Computed values

According to SevenNet-l3i5 (machine-learned potential), Cd2OS (P3m1) (2 GPa) has a cell volume per atom of 21 A^3/atom.
When unstrained AlP (phase not stated) is measured, the smallest direct gap is 3.62 eV (77 K). According to rSCAN, AlP (P4_2/mnm) ((100) plane strained biaxially by +1.5%) has a theoretical lowest direct band-gap energy E_dir of 1.957 eV.
At the rVV10 level, Sr3PbO4 (Amm2) shows an orientationally averaged effective hole mass (harmonic average) of 0.217 m0 and a largest normal-mode wavenumber at the simulation cell's Brillouin-zone center of 281.2 1/cm.
According to r2SCAN meta-GGA, PtS (P4_2/m) (under uniaxial strain of -4.5% in the [110] direction, other dimensions fixed) (remark: without LO-TO splitting) has a highest-frequency Γ mode without LO–TO splitting of 470 1/cm.